Simulation summary

According to optB88-vdW, orthorhombic ordered PtGe0.5Sn0.5 (space group Fdd2) (remark: doubtful: it includes the strain energy of another functional's geometry) has a ΔEf of -0.46 eV/atom.
At the DFT-HSE06 level, rhombohedral BaBiSbB2O7 (space group R3) shows a ΔEf of -2.14 eV/atom.
At the DFT-r2SCAN level, Sr2GeO2S2 (space group C2/m) shows a ΔEf of -2.08 eV/atom.
At the PET-OMat-S (machine-learned potential) level, triclinic Cu4ZnGe (space group P-1) shows a ΔEf of -0.01 eV/atom.
At the DFT-r2SCAN level, orthorhombic CaZn2O3 (space group Immm) shows a ΔEf of -2.05 eV/atom.
At the DFT (LDA) level, triclinic C8H6Cl4 (space group P-1) (remark: doubtful: it includes the strain energy of another functional's geometry) shows a ΔEf of -0.20 eV/atom.
According to DFT-PBEsol, cubic RbKNaAgF6 (space group F-43m) has a ΔEf of -2.09 eV/atom.
In the lab, B2O3 (P3121) shows a formation enthalpy of -1272.8 kJ/mol (α (hexagonal), single crystal). According to r2SCAN+rVV10, alpha-B2O3 (space group P3121) has a ΔEf of -2.61 eV/atom.
At the DFT-r2SCAN level, orthorhombic Ta3Mo5 (space group Imm2) shows a ΔEf of -0.16 eV/atom.
At the MACE-MPA-0 (machine-learned potential) level, tetragonal YFeTl5 (space group I4/mmm) shows a ΔEf of 0.05 eV/atom.
According to DFT (LDA), orthorhombic Fe2CoB2 (space group Immm) (remark: doubtful: it includes the strain energy of another functional's geometry) has a ΔEf of -0.35 eV/atom.
At the DFT-HSE06 level, rhombohedral ordered HfGa0.5Al1.5 (space group R-3m) shows a ΔEf of -0.50 eV/atom.